First-principles data

SevenNet-l3i5 (machine-learned potential) gives a substitutional rhenium impurity at the molybdenum site (Re(Mo)) in Co₁₂Mo₂WTa in P6̄m2 (substituted fraction x = 1/6) a substitution energy of 0.45 eV.
DFT (PBEsol) gives the iron monosilicide(110) surface in Pm3̄m (13.5 Å thin film) a work function of 5.03 eV.
DFT (PBEsol) predicts that the AlSr₂GeP(010) surface in P2₁/m (12.7 Å thin film) has a surface energy of 0.85 J/m2.
HSE12s gives the Ga₃Ag₃Ca(010) surface in P2₁/m (4.4 Å thin film) a computed band gap of 0.00 eV.
DFT (r2SCAN) predicts that the MoV₂(110) surface in I4/mmm (12.8 Å thin film) has a work function of 4.77 eV.
HSEsol predicts that SnAg₂ in C2/m has a density of states within about 0.4 eV of the Fermi level of 0.287 states/eV per atom.
DFT-LDA predicts that a substitutional niobium impurity at the tantalum site (Nb(Ta)) (site 2 of 2) in IrTa in Pmma (16.7% Nb-doped) has a density of states within about 0.4 eV of the Fermi level of 0.771 states/eV per atom.
DFT (PBEsol) gives a neutral Si-on-Ni antisite in Mg2Ni3Si in R-3m (24-atom cell) a density of states within about 0.4 eV of the Fermi level of 0.451 states/eV per atom.
PET-OMAD-S (machine-learned potential) gives AlNb2C in Cm a volume of 14.3 Å³/atom.
DFT (r2SCAN) predicts that the (110) surface of ScZrRu2 in Fm-3m (6.8 Å film) has a density of states within about 0.2 eV of the Fermi level of 0.985 states/eV per atom.
HSE12s predicts that the Sn₃Co₂Y₃(010) surface in C2/m (10.8 Å thin film) has a work function of 4.32 eV.
MACE-MPA-0 (machine-learned potential) gives Y4Sb3Bi in I4/mmm a formation energy of -1.10 eV/atom.